Computed values

We ran r2SCAN+rVV10 on NbRhNi(100) (Amm2) (5.8-Å-thick slab) and found that its DOS near E_F (about ±0.2 eV) is 0.656 states/eV per atom.